DFT results

We ran r2SCAN on Ca₂La₃Ge₅ (Pnma) and found that its computed energy band gap is 0.00 eV.
We ran r2SCANh on B2 CsI and found that its computed energy band gap is 5.03 eV. In experiments on it, the band gap is 6.1 eV (CsCl type, mostly low-temperature values).
We ran r2SCAN on Ca₃GeS₅ (Pnma) and found that its computed energy band gap is 0.47 eV.
We ran HSE06 on Ba₃Y₂Ir₂O₁₂ (Pn3̄m) and found that its computed energy band gap is 1.45 eV.
We ran DD-r2SCANH on Ca₂SiO₄ (Pbam) and found that its computed energy band gap is 6.54 eV.
When BaSr₂Tc₃O₉ (Imma) is calculated with HSE06, the computed energy band gap is 2.76 eV.
When V₅Tc₅O₂₄ (P1) is calculated with HSE06, the computed energy band gap is 1.13 eV.
When AlTiNS₂ (P6̄m2) is calculated with r2SCAN+rVV10, the computed energy band gap is 0.00 eV.
When Ga₂GeWN₄ (P3m1) is calculated with r2SCAN, the computed energy band gap is 0.41 eV.
When Sb₂As₂Se₃ (R3̄m) is calculated with r2SCAN+D4, the computed energy band gap is 0.00 eV.
We ran HSE06 on CaCd₇Al₄As₄S₈ (Cm) and found that its computed energy band gap is 1.65 eV.
When Cs₄MnFe₃O₈ (P4̄) is calculated with HSE06, the computed energy band gap is 2.53 eV.
We ran r2SCAN on Cu2O (Pn-3m) (no spin) and found that its computed energy band gap is 0.79 eV. In experiments on Cu2O (cuprite, Pn-3m), the band gap is 2.1 eV.
We ran r2SCAN on PuCuHg (Imma) and found that its computed energy band gap is 0.00 eV.
When MoSe3 (P2) is calculated with r2SCAN+rVV10, the computed energy band gap is 1.14 eV.
We ran r2SCAN on Nb6Mn6Si4BAs (P-62m) and found that its computed energy band gap is 0.00 eV.
When GaSi₃N₅ (P6₃/m) is calculated with r2SCAN, the computed energy band gap is 3.16 eV.
We ran HSE06 on NiSbAs (Pbca) and found that its computed energy band gap is 0.00 eV.
We ran HSE06 on MgBeSi₂N₄ (I4̄) and found that its computed energy band gap is 4.59 eV.
We ran DD-RSH-CAM with spin-orbit coupling on Ga₂O₃ (Fddd) and found that its computed energy band gap is 5.59 eV. As measured, Ga2O3 (β, monoclinic) has a band gap of 4.8 eV (approximate).
When Cd₂SeI₂ (I4̄m2) is calculated with r2SCAN+D4, the computed energy band gap is 2.00 eV.
When NaMnVO₄ (Pnma) is calculated with r2SCAN+U+rVV10, the computed energy band gap is 2.49 eV.
When MnGa(AsO₄)₂ (C2) is calculated with HSE06, the computed energy band gap is 3.73 eV.
We ran r2SCAN+rVV10 on ScGaTe₂Se (Cmc2₁) and found that its computed energy band gap is 0.81 eV.